Calculated properties

crystal; space group; case; theory; remark; surface energy per unit area [J/m²]
Sb4Se3Te3(010) slab; C2/m; 8.3 Å thick; DFT-LDA; doubtful: it includes the strain energy of another functional's geometry; 0.59
LiC6; P6/mmm; (10-10) surface, 14.9 Å film; GGA-PBEsol; -; 4.06
LaLuO3; P3m1; (11-20) surface, 7.5 Å film; GGA-PBE; -; 0.94
β-Ge3N4; P63/m; (0001) surface, 6.2 Å film; DFT-LDA; doubtful: it includes the strain energy of another functional's geometry; 2.26
NiCuSrAs2(100) slab; I-4m2; 6.2 Å thick; PET-OMat-S (machine-learned potential); -; 0.80
Ta2ReRu; Fm-3m; (110) surface, 4.5 Å film; SevenNet-l3i5 (machine-learned potential); -; 1.98
IrNbSi(001) slab; Pnma; 10.9 Å thick; PW91; doubtful: it includes the strain energy of another functional's geometry; 2.71
β-zirconium monosilicide(010) slab; Cmcm; 9.9 Å thick; DFT-LDA; doubtful: it includes the strain energy of another functional's geometry; 2.30
rock-salt stannous telluride(001) slab; -; 18.9 Å thick; DFT-LDA; doubtful: it includes the strain energy of another functional's geometry; 0.30
copper indium ditelluride(11-20) slab; P3m1; 4.4 Å thick; GGA-PBE; -; 0.18
HgGaAlO4; R3m; (11-20) surface, 6.3 Å film; GGA-PBEsol; -; 0.57
Co2Cu; P-3m1; (10-10) surface, 8.5 Å film; MEAM (force field); -; 1.85
CdPbTe2(10-10) slab; R-3m; 7.8 Å thick; MACE-MPA-0 (machine-learned potential); -; 0.19
CuLaSbO(101) slab; P4/nmm; 7.6 Å thick; SevenNet-0 (machine-learned potential); -; 0.44
Cu2SrSb2(110) slab; P4/nmm; 4.5 Å thick; GGA-PBEsol; -; 0.65
TiHf2N3(110) slab; I4/mmm; 4.5 Å thick; GGA-PBE; -; 1.45